F at the Σ5 (001) twist grain boundary in bcc Mo, one solute per 0.99 nm² of boundary area / RPBE (remark: the same calculation in r2SCAN missed its lab check) / segregation energy from a substitutional site in bulk Mo (negative if bound) (most stable site) -2.15 eV
Cl at the coincidence boundary between Mo (001) and TiN (001), substituting on the most open Mo site, one solute atom per 0.79 nm², matched at 8:9 surface cells, rotated by 45°, TiN strained by -0.7% and -0.7% / r²SCAN (remark: not checked against measurements; an idealized interface, with no sites tried inside the TiN) / segregation energy from a substitutional site in bulk Mo (negative if bound) -2.32 eV